Calculated properties

IrTe6I3 (R-3c); perturbation theory (r2SCAN); electronic permittivity, as AMSET was given it: 12.4